compound & space group & case & theory & calculated electronic band gap [eV] & lab value \\
\hline
LuAuPd4 & F-43m & - & HSE06 & 0.00 & - \\
AlAgGeO4 & I-4 & - & HSE06 & 2.34 & - \\
ordered Hf0.75Zr0.25O2 & Amm2 & +3% (001) biaxial strain, out-of-plane dimension fixed & r²SCAN & 4.48 & - \\
AlPd2Y & P63/mmc & (0001)-plane biaxial strain: +1% & HSE06 & 0.00 & - \\
NiAs-type molybdenum mononitride & - & applied [11-20]–[1-100] shear of +1.8% & optB88-vdW & 0.00 & unstrained MoN (hexagonal, ordered, P63mc): band gap = 0 eV (a metal, no gap) \\
C16H22N2O4S & P1 & external pressure of 4 GPa & HLE17 & 1.44 & - \\
CuPt4CoRu2 & P4/mmm & - & HSE06 & 0.00 & - \\
BaIr2BAs & I4mm & +1.8% shear strain between [110] and [001] & LDA & 0.00 & - \\
Ni4PtCo3 & Cm & - & r²SCAN & 0.00 & - \\
mercurous fluoride & F-43m & - & r2SCAN+D3(BJ) & 0.00 & - \\
NbTlNa2O4 & I-42m & - & DD-RSH-CAM & 5.68 & - \\
VUC2 & Pnma & +2.25% strain applied along the [001] axis & HSE06 & 0.00 & - \\
FeAgClBr3 & P1 & - & revM11 & 7.90 & - \\
Ga2CdZnCu2S6 & P1 & - & DD-RSH-CAM & 2.24 & - \\
Cu2YO4 & I41/a & (001)-plane biaxial strain: +3% & PBEsol & 0.00 & - \\
Ti3GaN2 & P63/mmc & at 10 GPa & PBEsol & 0.00 & - \\
GaNF & C2/m & - & MVS & 3.18 & - \\
Ni5V & Cmmm & - & PBEsol & 0.00 & - \\
C4H8I4Sn & P-421c & external pressure of 3 GPa & HSE06+D3(BJ) & 3.99 & - \\
Hf3S4Te2 & P3m1 & - & r2SCAN+D3(BJ) & 0.00 & - \\
ScKSe2 & P3m1 & - & MGGAC & 2.37 & - \\
V7Ru & I4/mmm & - & LDA (VWN) & 0.00 & - \\
AuCsSe2 & P4/mbm & external pressure of 2 GPa & PBEsol & 0.70 & - \\
2H-tungsten ditelluride & - & +0.75% strain applied along the [11-20] axis & HSE06 & 1.24 & WTe2 (1T', 6-layer polytype): band gap = 0.06 eV (quantum spin Hall monolayer on bilayer graphene/6H-SiC, scanning tunneling spectroscopy) \\